Computed values

monoclinic Li₂HfS₃ in C2/m by r2SCAN meta-GGA -> energy separation ΔE to the next valence band 0.00 eV
tetragonal BaIn₂Te₄ in I422 by r²SCAN+rVV10 -> energy separation ΔE to the next valence band 0.01 eV
triclinic C₁₂H₁₅N₅O₅ in P1̄ by r²SCAN+rVV10 -> energy separation ΔE to the next valence band 0.04 eV
orthorhombic Rb₂ZrTeS₂ in Cmcm by r²SCAN+rVV10 -> energy separation ΔE to the next valence band 0.25 eV
monoclinic Ba₂SiSe₃S in P2₁/m by r²SCAN+rVV10 -> energy separation ΔE to the next valence band 0.03 eV
tetragonal TlAlTe₂ in I4/mcm by r²SCAN+rVV10 -> energy separation ΔE to the next valence band 0.25 eV
orthorhombic AgReO₄ in Pmn2₁ by r2SCAN meta-GGA -> energy separation ΔE to the next valence band 0.21 eV
tetragonal NaLiAl₂Te₄ in I4̄ by r²SCAN+rVV10 -> energy separation ΔE to the next valence band 0.19 eV
hexagonal SrAl₂P₂ in P6₃/mmc by r2SCAN meta-GGA -> energy separation ΔE to the next valence band 1.38 eV
triclinic Sm₃(BO₃)S₃ in P1̄ by r2SCAN meta-GGA -> energy separation ΔE to the next valence band 0.16 eV
tetragonal SrPdBr₄ in I4̄m2 by r²SCAN+rVV10 -> energy separation ΔE to the next valence band 0.00 eV
trigonal W₃MoTe₂Se₆ in P3m1 by r²SCAN+rVV10 -> energy separation ΔE to the next valence band 0.56 eV
C18H22N4O6 in P-1 by r²SCAN+rVV10 -> energy separation ΔE to the next valence band 0.11 eV
C4H16Cl6N2Ti in Pnnm by r²SCAN+rVV10 -> energy separation ΔE to the next valence band 0.00 eV
monoclinic LaAgMgTe₃ in P2₁/m by r²SCAN+rVV10 -> energy separation ΔE to the next valence band 0.01 eV
rhombohedral NbHTeS in R3m by r²SCAN+rVV10 -> energy separation ΔE to the next valence band 0.40 eV
LaSiBO₅ stillwellite in P3₁ by r2SCAN meta-GGA -> energy separation ΔE to the next valence band 0.48 eV
rhombohedral RbTbS₂ in R3̄m by r²SCAN+rVV10 -> energy separation ΔE to the next valence band 0.00 eV
trigonal NaAgGa₂Cl₈ in P3̄ by r²SCAN+rVV10 -> energy separation ΔE to the next valence band 0.00 eV
rhombohedral SmH₂I in R3̄m by r²SCAN+rVV10 -> energy separation ΔE to the next valence band 0.97 eV
monoclinic HoYAc₂O₆ in P2₁/c by r2SCAN meta-GGA -> energy separation ΔE to the next valence band 0.00 eV
rhombohedral Rb₂TlScF₆ in R3̄ by r2SCAN meta-GGA -> energy separation ΔE to the next valence band 1.64 eV
orthorhombic Ca₅Ge₂Te₂ in Cmce by r²SCAN+rVV10 -> energy separation ΔE to the next valence band 0.00 eV
triclinic C₁₈H₁₈ClNOS in P1̄ by r²SCAN+rVV10 -> energy separation ΔE to the next valence band 0.09 eV